Calculated properties

* ZrCl* → Zr* + Cl* on D0₂₃-ZrAl₃(110), Al termination: rev-vdW-DF2 (remark: this method puts whole depositions too far uphill) reaction energy E_rxn, non-interacting separate adsorbates 0.76 eV